First-principles data

compound & space group & case & method & remark & result \\
\hline
ordered Hg$_{0.2}$Zn$_{0.8}$Se$_{0.2}$Te$_{0.8}$ & Cm & - & r2SCAN+rVV10 & - & ΔE$_{f}$ -0.49 eV atom⁻¹ \\
Fe2HfSi2 & Pbcm & (010) surface, 6.9 Å film & vdW-DF-C09 & doubtful & work function φ 4.08 eV \\